{"formula": "Mg₃Ag₄Al", "sg": "I4/mmm", "xc": "SG4", "volume [Å³ per atom]": 17}
{"formula": "ordered MnSe₀.₂Te₀.₈", "sg": "I4̄m2", "case": "spins antiparallel between neighbouring (100) planes", "xc": "r²SCAN", "volume [Å³ per atom]": 30}
{"formula": "ordered Mo₀.₅W₀.₅", "sg": "P4/nmm", "xc": "EAM (force field)", "volume [Å³ per atom]": 16}
{"formula": "HfZr₂VN₄", "sg": "C2", "xc": "MACE-MPA-0 (machine-learned potential)", "volume [Å³ per atom]": 11}
{"formula": "Nb₂TiCrN₄", "sg": "Imma", "xc": "r²SCAN", "volume [Å³ per atom]": 10}
{"formula": "Ba₂ZnSeO₆", "sg": "R3̄m", "xc": "PET-MAD-S 1.6 (machine-learned potential)", "volume [Å³ per atom]": 13}
{"formula": "Fe3CoNi8", "sg": "Cmmm", "case": "+1% biaxial strain in the (001) plane", "xc": "PBEsol", "volume [Å³ per atom]": 11}
{"formula": "SrMg₂As₂O₈", "sg": "P3̄", "xc": "HSE06", "volume [Å³ per atom]": 16}